Formula & Symmetry & Case & Method & Remark & Result \\
\hline
cubic Ni$_{3}$Si (trinickel silicide) & Pm-3m & gold at an interstitial site (Au$_{i}$) & RPBE on r2SCAN geometries & not checked against measurements; it pushes an atom of Ni off its site & solution energy (against bulk Au) 4.18 eV \\
HfN & Fm-3m & Sn on N's site, rich limits set by the pure elements or spontaneous vacancies, ignoring other compounds & PBEsol on r2SCAN geometries & not checked against measurements & solution energy (Hf-rich, Sn from bulk Sn) 7.42 eV; solution energy (N-rich, Sn from bulk Sn) 9.32 eV \\
single interstitial Ni atom in a-SrTiO$_{3}$ & - & in the 0 charge state, mean over the most stable site of each cell & DD-PBE0 on r2SCAN geometries & not checked against measurements; a learned potential made the glass & solution energy (against a free Ni atom) -1.79 eV \\
TiAl & P4/mmm & interstitial Br, most stable site, Br next to 2 Al and 4 Ti, host Al displaced off the lattice sites, Br taken from HBr with release of H2 & r2SCAN+rVV10 on rescaled r2SCAN geometries & not checked against measurements; run without spin, though r2SCAN would give the crystal moments & solution energy (without zero-point energy) 4.30 eV; solution energy (with zero-point energy from r2SCAN) 4.31 eV \\
Ni2Al3 & P-3m1 & Rh on Al's site, the lowest of the inequivalent sites, rich limits set by the pure elements or spontaneous vacancies, ignoring other compounds & PBEsol on r2SCAN geometries & not checked against measurements & solution energy (Ni-rich, Rh from bulk Rh) 0.15 eV; solution energy (Al-rich, Rh from bulk Rh) 1.19 eV \\
hexagonal MoP (molybdenum phosphide) & P-6m2 & N trapped at a vacancy of P, N coordination: 6 Mo, incl. E$_{f}$(V_P) vs. elemental P, N source: N$_{2}$ gas & r2SCAN meta-GGA & not checked against measurements & solution energy (without zero-point energy) 2.15 eV; solution energy (with zero-point energy) 2.13 eV \\
Mo3Si & Pm-3n & Zn on Si's site & r2SCAN meta-GGA & not checked against measurements & solution energy (against bulk Zn and bulk Si) 1.11 eV \\
amorphous In2O3 & - & one He atom, at one cell's lowest site, centred 2.6 Å from the nearest atom of the undisturbed glass, closest contact He to O 2.62 Å & rev-vdW-DF2 on r2SCAN+rVV10 geometries & not checked against measurements; a learned potential made the glass & solution energy (from the free gas, negative if bound) 0.12 eV \\
Ta & Im-3m & Os on Ta's site & r2SCAN meta-GGA & not checked against measurements & solution energy (against bulk Os) -1.46 eV \\
a-SiO$_{2}$ (low density) containing one interstitial Co atom & - & q = -1, midgap Fermi level, mean over the most stable site in each supercell & PBEsol on r2SCAN geometries & not checked against measurements; the glass is a bond-switching model & solution energy (against bulk Co) 5.87 eV; solution energy (against a free Co atom) 0.05 eV \\
single interstitial Ir atom in a-Zn$_{2}$SiO$_{4}$ & - & q = -1, midgap Fermi level, mean over the most stable site in each supercell & HSE06 on r2SCAN geometries & not checked against measurements; a learned potential made the glass & solution energy (against a free Ir atom) -1.87 eV \\
cubic AuAl$_{2}$ (purple plague) & Fm-3m & rhodium substitutional on gold (Rh$_{Au}$) & r2SCAN meta-GGA & not checked against measurements & solution energy (against bulk Rh and bulk Au) -0.85 eV \\
cubic Al$_{3}$Sc (scandium trialuminide) & Pm-3m & zirconium substitutional on aluminum (Zr$_{Al}$) & PBEsol on r2SCAN geometries & not checked against measurements & solution energy (against bulk Zr and bulk Al) 1.11 eV \\
Pd2Si & P-62m & Na on Pd's site, the lowest of the inequivalent sites, rich limits set by the pure elements or spontaneous vacancies, ignoring other compounds & optB86b-vdW on r2SCAN geometries & not checked against measurements & solution energy (Pd-rich, Na from bulk Na) 0.94 eV; solution energy (Si-rich, Na from bulk Na) -0.07 eV \\
hexagonal NbSi$_{2}$ (niobium disilicide) & P6$_{2}$22 & antimony substitutional on niobium (Sb$_{Nb}$) & PBEsol on r2SCAN geometries & not checked against measurements & solution energy (against bulk Sb and bulk Nb) 5.58 eV \\
NbB2 & P6/mmm & interstitial O, most stable site, O next to 2 B, O taken from O2 gas & r2SCAN meta-GGA & not checked against measurements; the real crystal is probably full of vacancies, unlike this ideal one & solution energy (without zero-point energy) 1.66 eV; solution energy (with zero-point energy) 1.74 eV \\